Relaxed structures from a DFT study of the ligand transfer F* + SiCl4 → Cl* + SiFCl3, which hands Cl to a top Hf atom (originally bonded to 6 F) on HfF4(100)

They can include metastable forms and reference structures, such as a clean host or a free molecule. Learned potentials proposed many of the starting structures, and made any amorphous part.

A slab (Cl4F128Hf32Si), relaxed in r2SCAN+rVV10 with the first 54 atoms held:
165
Lattice="12.5099 0 0 -3.1301 12.1119 0 0 0 30" pbc="T T F"
F 6.862 3.337 6
F -0.847 4.198 6.009
F -0.958 9.393 6
F 3.844 10.254 6.009
F 12.185 1.041 6.611
F 3.534 3.062 6.595
F 4.365 7.097 6.611
F 8.224 9.118 6.595
F 9.27 5.714 6.898
F 1.45 11.769 6.898
F 7.005 0.626 7.086
F -0.815 6.682 7.086
F 9.272 3.13 7.294
F 1.452 9.186 7.294
Hf 7.364 2.529 7.61
Hf 10.753 4.718 7.566
Hf -0.456 8.585 7.61
Hf 2.933 10.774 7.566
F 1.586 2.205 8.095
F 6.276 8.261 8.095
F 4.196 5.037 8.199
F 8.885 11.093 8.199
F 5.468 2.561 8.308
F 10.158 8.617 8.308
F 11.482 2.902 8.389
F 3.661 8.958 8.389
Hf -0.117 1.059 8.47
Hf 3.429 3.119 8.461
Hf 4.573 7.115 8.47
Hf 8.118 9.175 8.461
F 7.421 4.031 8.985
F -0.319 5.206 9.028
F -0.399 10.087 8.985
F 4.371 11.262 9.028
F 1.973 4.347 9.243
F 6.662 10.404 9.243
F 10.512 0.708 9.254
F 3.602 1.217 9.28
F 8.157 1.512 9.276
F 6.129 6.044 9.302
F 2.691 6.764 9.254
F 8.292 7.274 9.28
F 0.337 7.568 9.277
F -1.691 12.1 9.302
F 9.638 5.04 9.384
F 1.818 11.096 9.384
F 0.243 1.979 10.409
F 4.248 3.604 10.396
Hf 7.881 5.522 10.368
Hf 1.084 5.927 10.354
F 4.932 8.034 10.409
F 8.938 9.661 10.396
Hf 0.06 11.578 10.368
Hf 5.774 11.983 10.354
F 7.16 0.312 11.418
F 0.61 4.203 11.449
F 6.288 4.601 11.417
F 2.781 5.399 11.413
F -0.67 6.361 11.404
F -1.537 10.657 11.412
F 7.467 11.456 11.416
F 4.664 0.402 11.497
F 2.288 0.923 11.518
F 9.435 1.511 11.521
F 8.667 3.913 11.462
F 9.351 6.441 11.51
F 6.978 6.979 11.523
F 1.618 7.563 11.52
F 0.836 9.969 11.458
F 5.3 10.259 11.453
F 0.001 0.39 12.346
Hf 0.916 2.274 12.333
Hf 4.387 4.429 12.314
F 4.693 6.448 12.348
Hf 5.603 8.326 12.336
Hf 9.073 10.484 12.31
F 2.787 3.084 12.365
F 7.469 9.14 12.371
F 5.171 2.578 12.742
F 11.423 2.57 12.716
F 3.603 8.63 12.704
F 9.853 8.626 12.733
F 2.508 10.813 13.048
Hf 5.955 0.713 13.112
F 7.555 2.063 13.116
Hf 9.43 2.869 13.129
F 10.345 4.753 13.087
Hf 10.658 6.768 13.109
F -0.269 8.13 13.076
Hf 1.611 8.928 13.124
F 0.898 3.621 13.924
F 5.695 4.777 13.936
F -0.194 5.793 13.922
F 5.574 9.668 13.936
F -2.124 10.814 13.917
F 4.456 11.824 13.948
F 4.013 0.516 13.982
F 9.731 0.972 14.024
F 1.61 1.221 14.025
F 8.091 4.206 13.994
F 3.177 4.917 13.968
F 8.722 6.595 14.005
F 1.921 7.059 14.041
F 0.262 10.234 14.021
F 7.862 10.966 13.978
F 6.292 7.274 14.051
F 6.065 1.43 15.043
F -1.709 7.496 15.035
F 2.368 9.293 15.03
F 10.165 3.185 15.053
Hf 1.438 5.27 15.078
Hf 7.171 5.693 15.097
Hf 6.106 11.322 15.071
Hf -0.672 11.74 15.083
F 2.298 3.659 16.037
F 7.008 9.705 16.022
F 8.309 0.783 16.142
F -0.182 4.425 16.127
F -2.456 12.088 16.125
F 6.777 3.891 16.158
F 8.921 5.201 16.197
F 5.419 5.954 16.241
F 0.514 6.819 16.18
F -1.09 9.981 16.19
F 4.538 10.467 16.199
F 1.084 11.281 16.199
F 2.815 1.168 16.401
F 2.812 6.055 16.43
F 7.522 7.203 16.435
F 7.438 12.084 16.478
Hf 6.87 2.01 16.98
Hf 10.473 4.1 16.98
Hf -0.936 8.061 16.975
F 9.558 8.461 17.038
Hf 2.631 10.17 16.978
F 11.518 2.257 17.098
F 4.865 2.435 17.072
F 3.548 8.29 17.087
F 8.803 2.896 17.295
F 0.945 8.979 17.259
F 6.2 0.078 17.354
F 10.891 6.12 17.352
Hf 12.026 0.437 17.829
Hf 4.224 6.522 17.846
Hf 7.641 8.82 17.836
Hf 2.882 2.676 17.859
F 3.925 4.498 18.081
F 5.775 7.821 18.101
F 8.974 10.557 18.128
F 1.28 1.201 18.358
F 1.456 3.768 18.509
F 6.552 10.201 18.597
F 6.82 2.253 18.844
F 10.648 3.998 18.845
F -1.004 8.264 18.838
F 2.739 10.097 18.847
F 5.91 5.584 19.16
F 8.201 7.818 19.341
F 3.613 1.947 19.436
F 11.142 0.735 19.453
Cl 3.006 6.875 19.785
Cl 8.283 4.714 20.565
Si 6.385 5.301 20.708
Cl 5.164 3.879 21.389
Cl 6.16 7.028 21.69
